Calculated properties

Within r2SCAN+rVV10, the (10-14) surface plane of strontium orthoborate in #167 is found to have a surface energy of 0.90 J/m^2.

YMoO3 in #62 was studied in r2SCAN+U+rVV10, without spin-orbit coupling, at 300 K, where its electron DOS mass equals 1.13 m_0 and its hole density-of-states effective mass equals 4.88 m_0.

Within r²SCAN, the (0001) surface plane of Er2FeIr3 in #194 is found to have a surface energy of 2.07 J/m^2.

Within r²SCAN, Al32B in #221 (spin polarization neglected) is found to have a cell volume per atom of 15.7 A^3/atom.

Bi14MoO24 in #1 was studied in r²SCAN, where its static ε_r equals 25.9.

Within r2SCAN+rVV10, AlPO4 in Cmcm is found to have a magnetic moment per atom of 0.00 μ_B/atom.

Ca4MgO5 in #79 was studied in r2SCAN+rVV10, where its cell volume per atom equals 12.8 A^3/atom.

Within HSE, Ti2SnO6 in P42/mnm is found to have a magnetic moment per atom of 0.00 μ_B/atom.

LaMg11Hg in C2/m was studied in BEEF-vdW, where its magnetic moment per atom equals 0.00 μ_B/atom.

The (100) surface plane of Y4AlSe3 in #139 was studied in r²SCAN (remark: on (100), next to Al and Y), where its r2SCAN activation energy for dissociation of adsorbed N2 equals 0.79 eV.

BaSi7P10 in #1 was studied in DD-r2SCANH with spin-orbit coupling, where its minimum direct energy gap less the fundamental gap with the dielectric-dependent hybrid DD-r²SCANH equals 0.10 eV.

Within r²SCAN, TiTa2Mo in #71 is found to have a B_0 of 186 GPa.